[PBEsol on HSE06 geometries] diamond cubic Si in Fd-3m, Ge on Si's site next to Zn on Si's site, charge +1, spin 3/2, about C3v symmetry, nucleus: Si with 4 Si at 2.36 Å, 5.92 Å from the atom with the most spin, mean of 3 alike (remark: the ground state is unsure; probably depends on the cell's size; sensitive to the k-mesh): net spin on the atom (in its Voronoi cell) = 0.030 electrons
[hybrid DFT (HSE06)] 3C-SiC in F-43m, B on Si's site, 3C polytype, charge 0, spin 1/2, about C3v symmetry, nucleus: Si with 4 C at 1.88 to 1.91 Å, 4.9 Å from the atom with the most spin, mean of 3 alike: net spin on the atom (in its Voronoi cell) = 0.009 electrons, net s spin on the atom (in its PAW sphere) = 0.001 electrons, net p spin on the atom (in its PAW sphere) = 0.006 electrons, net d spin on the atom (in its PAW sphere) = 0.002 electrons